DFT results

According to PET-OMat-S (machine-learned potential), trigonal MoCoGaC (molybdenum cobalt gallium carbide) (P-3m1) has a formation enthalpy of -0.08 eV atom⁻¹.
At the r2SCAN meta-GGA level, trigonal ordered Hg0.5Mg0.5Se0.25Te0.75 (P3m1) shows a formation enthalpy of -0.62 eV atom⁻¹.
At the r2SCAN meta-GGA level, tetragonal CrPt4Cu3 intermetallic (I4/mmm) (remark: doubtful: it includes the strain energy of another functional's geometry) shows a formation enthalpy of -0.25 eV atom⁻¹.
At the PET-OMAD-S (machine-learned potential) level, MgHg3Te4 (R3m) shows a formation enthalpy of -0.30 eV atom⁻¹.
At the DFT (PBEsol) level, hexagonal LuTe (lutetium telluride) (P-6m2) shows a formation enthalpy of -1.15 eV atom⁻¹.
According to DFT (PBEsol), tetragonal Ca2ScTaO6 (calcium scandium tantalum oxide) (P4/mmm) has a formation enthalpy of -3.15 eV atom⁻¹.
At the MACE-MPA-0 (machine-learned potential) level, hexagonal SnHf4C2As (P-6m2) shows a formation enthalpy of -0.91 eV atom⁻¹.
According to r2SCAN meta-GGA, Pt5Li (P4/mmm) has a formation enthalpy of -0.16 eV atom⁻¹.
According to DFT (PBEsol), monoclinic HgAg2SiSe2Te2 (Pm) has a formation enthalpy of -0.14 eV atom⁻¹.
At the r2SCAN meta-GGA level, rhombohedral Ru3Ni2Si5 (ruthenium nickel silicide) (R-3m) shows a formation enthalpy of -0.35 eV atom⁻¹.
At the r2SCAN meta-GGA level, rhombohedral Ti4Co3 intermetallic (R-3) (remark: doubtful) shows a formation enthalpy of -0.30 eV atom⁻¹.
At the r2SCAN+D3(BJ) level, orthorhombic IrAsO2F6 (Cmmm) shows a formation enthalpy of -1.31 eV atom⁻¹.
At the AM05 level, KNaSrCaBr6 (R3) (remark: doubtful: it includes the strain energy of another functional's geometry) shows a formation enthalpy of -1.94 eV atom⁻¹.
As measured, SnSe (Pnma) has a formation enthalpy of -92 kJ/mol (298 K). At the PET-OMat-S (machine-learned potential) level, SnSe (P-6m2) shows a formation enthalpy of -0.33 eV atom⁻¹.
According to DFT (PBEsol), tetragonal Ca3V2O7 (calcium vanadium oxide) (I4/mmm) has a formation enthalpy of -2.86 eV atom⁻¹.
At the PET-MAD-S 1.6 (machine-learned potential) level, cubic IrSb (iridium antimonide) (F-43m) shows a formation enthalpy of 0.20 eV atom⁻¹.
According to PET-OMat-S (machine-learned potential), tetragonal GdNi2Ge2 (gadolinium nickel germanide) (I4/mmm) has a formation enthalpy of -0.69 eV atom⁻¹.
According to r2SCAN+rVV10, orthorhombic Hg2ZnTe3 (mercury zinc telluride) (Immm) has a formation enthalpy of -0.11 eV atom⁻¹.
At the AM05 level, monoclinic In2C3N6 (C2/m) (remark: doubtful: it includes the strain energy of another functional's geometry) shows a formation enthalpy of 0.13 eV atom⁻¹.
At the rSCAN level, tetragonal Zr2GeAs3 (P-4m2) (remark: doubtful: it includes the strain energy of another functional's geometry) shows a formation enthalpy of -0.91 eV atom⁻¹.
According to DFT (PBEsol), orthorhombic SnHg2Zn2S5 (tin mercury zinc sulfide) (C2221) has a formation enthalpy of -0.38 eV atom⁻¹.
According to r2SCAN meta-GGA, B11 AuTi (P4/nmm) has a formation enthalpy of -0.49 eV atom⁻¹.
According to PET-OMat-S (machine-learned potential), tetragonal V2WAl intermetallic (P42/mmc) has a formation enthalpy of -0.12 eV atom⁻¹.
At the HSE06 hybrid DFT level, orthorhombic In2GaP3 (indium gallium phosphide) (Immm) (remark: doubtful: it includes the strain energy of another functional's geometry) shows a formation enthalpy of 0.03 eV atom⁻¹.
At the rev-vdW-DF2 level, monoclinic ordered GeSe0.75Te0.25 (Pm) shows a formation enthalpy of -0.19 eV atom⁻¹.
At the r2SCAN+D3(BJ) level, AsSF (P21) shows a formation enthalpy of -1.08 eV atom⁻¹.
At the r2SCAN+D3(BJ) level, monoclinic SnGe2SSe5 (Cm) shows a formation enthalpy of -0.27 eV atom⁻¹.
According to HSE06 hybrid DFT, orthorhombic Zr2Si2CGe3 (Cmm2) (remark: doubtful: it includes the strain energy of another functional's geometry) has a formation enthalpy of 0.15 eV atom⁻¹.
At the vdW-DF-cx level, rhombohedral ScIn3S6 (scandium indium sulfide) (R32) (ordered, space group R32, 50% unlike pairs) (remark: doubtful: it includes the strain energy of another functional's geometry) shows a formation enthalpy of -1.12 eV atom⁻¹.
At the PET-MAD-S 1.6 (machine-learned potential) level, SrWF6 (Fm-3m) (started as Fm-3m) shows a formation enthalpy of -3.12 eV atom⁻¹.
According to AM05, MgPb2ZnTe4 (Pmm2) has a formation enthalpy of -0.29 eV atom⁻¹.
At the DFT (PBEsol) level, monoclinic Y3AsOS2 (C2/m) shows a formation enthalpy of -2.23 eV atom⁻¹.